Within DFT-r2SCAN, zincblende beryllium sulfide (#216) (-2% biaxial strain parallel to (001)) is found to have a directional harmonic mean hole mass ⟨1/mh*⟩⁻¹ of 0.467 mₑ, a strain energy Es of 6.846 meV/atom and a mean biaxial stress (tension positive) of -3.815 GPa.
Y2S2Te (P-3m1) was studied in WC, where its directional harmonic mean hole mass ⟨1/mh*⟩⁻¹ equals 0.358 mₑ.
Within vdW-DF2, HgCd2Mg3Te6 (#8) is found to have a directional harmonic mean hole mass ⟨1/mh*⟩⁻¹ of 0.243 mₑ.
FePTe (#14) was studied in revTPSS (remark: doubtful), where its directional harmonic mean hole mass ⟨1/mh*⟩⁻¹ equals 1.023 mₑ.
Within rVV10, IAtCl2 (P-1) (remark: doubtful: the gap is so narrow that the bands may be inverted) is found to have a directional harmonic mean hole mass ⟨1/mh*⟩⁻¹ of 0.598 mₑ.
Within DFT-r2SCAN, GaAlAu2Ti2 (#115) is found to have a directional harmonic mean hole mass ⟨1/mh*⟩⁻¹ of 1.402 mₑ, a Hill-averaged shear modulus GH of 56.67 GPa, a polycrystalline Young's modulus (Hill) of 148.6 GPa, an elastic stiffness c11 of 218.9 GPa and an elastic stiffness c12 of 68.50 GPa.
Within r2SCAN+rVV10, CH3N3O2S (P-1) (+2% uniaxial strain along [001]) is found to have a directional harmonic mean hole mass ⟨1/mh*⟩⁻¹ of 5.047 mₑ, a strain energy Es of 0.098 meV/atom and a uniaxial stress (+ tensile, − compressive) of 0.107 GPa.
Within DFT-PBEsol, Cd2GeSe4 (I-42m) (remark: doubtful) is found to have a directional harmonic mean hole mass ⟨1/mh*⟩⁻¹ of 0.297 mₑ.
PbMg4SiO8 (#156) was studied in rMS-RPBEl, where its directional harmonic mean hole mass ⟨1/mh*⟩⁻¹ equals 3.484 mₑ.
barium zirconate (#140) ([100]–[001] shear strain: +6.75%) was studied in optPBE-vdW (remark: doubtful), where its directional harmonic mean hole mass ⟨1/mh*⟩⁻¹ equals 2.009 mₑ.
Within SOGGA, ZnSrSi2O6 (#148) is found to have a directional harmonic mean hole mass ⟨1/mh*⟩⁻¹ of 1.871 mₑ.
RhBa3C3N3 (#176) (under 8 GPa pressure) was studied in DFT-PBEsol, where its directional harmonic mean hole mass ⟨1/mh*⟩⁻¹ equals 0.952 mₑ.